Calculated properties

LiLaCl4 in I41/a, no. 88 | r²SCAN+rVV10 | energy of the next conduction band above the lowest one 0.00 eV | effective mass of holes 4.6 m_e | hole density-of-states effective mass 7.5 m_e | effective density of states in the valence band at 300 K 5.2e+20 cm⁻³ | ΔE(VB1–VB2) 0.00 eV
CsSr(N3)3 in C2/c | r2SCAN | 44 component of the elastic stiffness tensor in Voigt notation 16.8 GPa | 55 component of the elastic stiffness tensor in Voigt notation 13.2 GPa | 66 component of the elastic stiffness tensor in Voigt notation 17.6 GPa | 15 component of the elastic stiffness tensor in Voigt notation -1.3 GPa | 25 component of the elastic stiffness tensor in Voigt notation -9.0 GPa | 35 component of the elastic stiffness tensor in Voigt notation -3.1 GPa
Ca2Cu3Ga5 in P-4m2 | r2SCAN | 3d orbital population per Cu atom (occupied states) 9.8 | Cu 3d-band center vs. E_F (occupied states) -3.25 eV | 4s orbital population per Ga atom (occupied states) 1.2 | Ga 4s-band center vs. E_F (occupied states) -6.39 eV | 4p orbital population per Ga atom (occupied states) 2.5 | Ga 4p-band center vs. E_F (occupied states) -3.18 eV
Ti2Co4Ga3 in P-3m1, no. 164 | r2SCAN | bare intraband plasma frequency ħω_p 2.45 eV | smallest principal Drude plasma energy ħω_p 2.28 eV | energy of the lowest plasmon mode 15.89 eV | solar absorptance at zero transmittance 48 % | T_lum (film thickness 10 nm) 16 % | width of the photon-energy range with hyperbolic dispersion 0.00 eV
LaPd4CuSn2 in R-3m, no. 166 | r2SCAN | Bader volume averaged over La sites 22.8 Å^3 | Bader volume averaged over Pd sites 20.1 Å^3 | Bader volume averaged over Cu sites 11.7 Å^3 | Bader volume averaged over Sn sites 19.0 Å^3
ZnFeTi(PO4)3 in R3c, no. 161 | r²SCAN+U | in-plane (ab) hole effective mass 2.1 m_e | effective mass of holes in the c direction 14 m_e
ordered Cs0.5Rb0.5BF4 in R-3m, no. 166 | r2SCAN | zz component of the Cs electric-field-gradient tensor in its principal axis system 4.53 ×10²¹ V/m² | η of the EFG at Cs 0.00 | magnitude of the Cs quadrupole coupling constant 0.376 MHz | highest nuclear quadrupole resonance frequency of cesium 0.080 MHz | zz component of the Rb electric-field-gradient tensor in its principal axis system -3.70 ×10²¹ V/m² | η of the EFG at Rb 0.00
TiRhCuGa in F-43m | r2SCAN | shortest Rh–Ga bond length 2.62 Å | shortest Ti–Cu bond length 2.62 Å | shortest Ti–Rh bond length 2.62 Å
benitoite-type BaSnSi3O9 | r2SCAN | 11 component of the elastic stiffness tensor in Voigt notation 188 GPa | 12 component of the elastic stiffness tensor in Voigt notation 75.5 GPa | 13 component of the elastic stiffness tensor in Voigt notation 85.6 GPa | 33 component of the elastic stiffness tensor in Voigt notation 202 GPa | 44 component of the elastic stiffness tensor in Voigt notation 54.3 GPa
Y2Mg3Ga4 in Cmce, no. 64 | r2SCAN | plasma energy 3.34 eV | rms electron group velocity at E_F 4.62 ×10⁵ m/s | bulk resistivity × electron mean free path 21.8 ×10⁻¹⁶ Ω m² | plasma frequency along the direction where it is lowest 2.60 eV | plasma frequency along the direction where it is highest 3.78 eV | ρλ product along the best axis 16.8 ×10⁻¹⁶ Ω m²
KTlOsF6 in C2, no. 5 | r2SCAN | magnitude of the Os spin magnetic moment with spin-orbit coupling 0.94 μB | total spin magnetic moment with spin-orbit coupling 1.89 μB per formula unit
EuRh3B2 in P6/mmm, no. 191 | r2SCAN | Bader volume averaged over Eu sites 16.6 Å^3 | Bader volume averaged over Rh sites 15.9 Å^3 | Bader volume averaged over B sites 7.7 Å^3